Simulation summary

compound  space group  functional  VRH shear modulus G [GPa]  VRH-averaged elastic modulus E [GPa]  frequency of the highest optical mode at Γ in the computed cell [cm^-1]  Poisson's ratio from the Hill-averaged bulk and shear moduli  isotropic aggregate V$_P$ [km/s]  transverse wave speed c$_T$ in a polycrystalline solid [km/s]
Ru$_5$Ta$_2$Ti$_3$  P2/m, #10  MACE-MPA-0 (machine-learned potential)  63.91  175.2  288.6  0.371  5.278  2.392